Simulation summary

crystal, space group, case, theory, remark, result
NiRu, P4/mmm, -, r2SCAN, -, electronic density of states near the Fermi level (within about 0.2 eV) 1.172 states/eV per atom; Fermi-surface average of v_F 4.313 10⁵ m/s
SSeTi₂(100) surface, "Imm2, orthorhombic", 8.2 Å thick film, PBEsol, -, electronic density of states near the Fermi level (within about 0.2 eV) 0.845 states/eV per atom
1T-NbSe₂, -, -, PBE+D3(BJ), -, electronic density of states near the Fermi level (within about 0.2 eV) 0.545 states/eV per atom; Fermi-surface average of v_F 5.167 10⁵ m/s
Co₂NiSi₆(100) surface, "Immm, orthorhombic", 7.6 Å thick film, PW91, -, electronic density of states near the Fermi level (within about 0.2 eV) 0.538 states/eV per atom
Be₂CoMn(110) surface, "Fm-3m, cubic", 3.7 Å thick film, PBE, -, electronic density of states near the Fermi level (within about 0.2 eV) 0.615 states/eV per atom; spin polarization ratio near the Fermi energy -32.20 %; highest spin moment of any atom 3.190 μ_B
Ga3AsSb2, P3m1, -, PBEsol, doubtful, electronic density of states near the Fermi level (within about 0.2 eV) 0.037 states/eV per atom
NbRu₂Ta(110) surface, "P4/mmm, tetragonal", 4.3 Å thick film, PBE, -, electronic density of states near the Fermi level (within about 0.2 eV) 1.178 states/eV per atom
Co₂Fe₃(0001) surface, "R-3m, rhombohedral", 4.1 Å thick film, r2SCAN, doubtful, electronic density of states near the Fermi level (within about 0.2 eV) 0.541 states/eV per atom; spin polarization ratio near the Fermi energy -66.66 %
RuPt, P-6m2, "(11-20) surface, 5.5 Å film", vdW-DF-cx, -, electronic density of states near the Fermi level (within about 0.2 eV) 1.762 states/eV per atom
CoSi₂, -, "(111)-cut slab, thickness ≈ 12 Å, W substituted for the outermost Si", WC, -, electronic density of states near the Fermi level (within about 0.2 eV) 0.540 states/eV per atom; highest spin moment of any atom 0.000 μ_B
TaW, -, "(010)-cut slab, approx. thickness: 9 Å, orientation: {110} (parent cubic basis)", PBE, -, electronic density of states near the Fermi level (within about 0.2 eV) 0.813 states/eV per atom
ReW₄, "R-3m, rhombohedral", -, r2SCAN, -, electronic density of states near the Fermi level (within about 0.2 eV) 0.598 states/eV per atom